Task: estimate the r²SCAN+rVV10 result for platinum bismuth antimonide (PtBiSb) (P213).
Answer: bulk modulus B 109 GPa

Q: What does r2SCAN give for a (100) slab of LaPd2In2 intermetallic (P21/m)?
A: The surface energy γ is 1.12 J/m^2.

Q: What does r2SCAN give for cesium lithium chloride (CsLiCl2) (P4/nmm)?
A: The net magnetic moment μ is 0.00 μB/atom.

Task: estimate the r²SCAN+rVV10 result for the (151) surface of HfPd5 (Cmmm).
Answer: surface energy γ 2.12 J/m^2